We ran LAK on r2SCAN geometries on an O atom (bonded to 2 In and 1 Ga; 2.99 Å from the defect) at an O vacancy holding one H (charge +1; as H on metal; the missing O was bonded to 2 In and 1 Ga; nearest metals Ga at 1.9 Å, In at 2.1 Å, In at 2.2 Å, In at 3.4 Å and In at 3.6 Å) in a-InGaO (In:Ga = 2:1) (remark: such values missed their lab check; a learned potential made the glass) and found that its C_Q (e²qQ/h) of ¹⁷O is -5.94 MHz.

When the V_Ge–Ga_Ge pair in diamond-cubic germanium (at the measured lattice, charge -2, spin 1/2, about Cs symmetry, nucleus: Ga with 3 Ge at 2.43 Å, part of the defect, 3.73 Å from the atom with the most spin) is calculated with r2SCAN on HSE06 geometries (remark: probably depends on the cell's size; sensitive to the k-mesh), the ∫(ρ↑ − ρ↓) dV over the atom's Voronoi cell is 0.001 electrons.

When a freestanding [101̄0]-oriented nanowire, 0.58 nm in diameter, of hexagonal NbSi₂ (niobium disilicide) [P6₂22, no. 180] (15 atoms per unit cell, composition Nb₅Si₁₀) is calculated with PBEsol + non-self-consistent spin-orbit coupling on rescaled r2SCAN geometries (remark: partly reconstructed from the ideal cut), the Fermi-level DOS per atom is 0.521 states/(eV atom).

We ran PBEsol on HSE06 geometries on Sr_Ga in wurtzite gallium mononitride [P6₃mc, no. 186] (charge +1, spin 1, about Cs symmetry, nucleus: Ga with 4 N at 1.91 to 1.96 Å, 1.96 Å from the atom with the most spin, mean of 2 alike) (remark: the isotropic part lacks core polarization) and found that its A_iso(⁶⁹Ga) is -29.0 MHz and its b(⁶⁹Ga) (axial hf term, A∥ = a + 2b) is -0.58 MHz.